DFT results

SrCu2SnSb2 (space group P-3m1) by PET-MAD-S 1.6 (machine-learned potential) => mean atomic volume 24.6 Å3/atom
Co1 Sn1 Zr1 (space group P-62m) by LDA => calculated E$_g$ 0.00 eV